| Crystal | Symmetry | Functional | Phonon-limited resistivity at 300 K along the best direction in r2SCAN, with any correction for spin-orbit coupling [μΩ cm] |
|---|---|---|---|
| hexagonal AlB2 | #191 | r²SCAN | 3.53 |